Formula	Space group	Theory	Result
ScTaAl	P4/nmm	r²SCAN	magnitude of CQ(Ta) 220 MHz; position of the highest-frequency peak in the tantalum NQR spectrum 47.2 MHz; main component Vzz of the EFG tensor at Al -1.27 ×10²¹ V/m²; asymmetry parameter η of the Al EFG tensor 0.00; magnitude of CQ(Al) 4.49 MHz; position of the highest-frequency peak in the aluminum NQR spectrum 1.35 MHz
RbMo2O2F9	P2/c	r2SCAN+rVV10 shifted to the HSE06 gap	long-wavelength limit of the optical refractive index n∞ 1.70; optical permittivity ε_opt 2.89; n(589 nm) 1.73; static electronic birefringence 0.109; double refraction for 589 nm light 0.116; Abbe coefficient 38
Cs3AcU2Te6	C2/m	r2SCAN+rVV10	valence band edge splitting ΔEv between spin channels 1.52 eV; fully spin-polarised energy range at the bottom of the conduction band 0.25 eV
FeNi2ZnN	P4/mmm	r²SCAN	magnitude of CQ(N) 0.568 MHz; position of the highest-frequency peak in the nitrogen NQR spectrum 0.426 MHz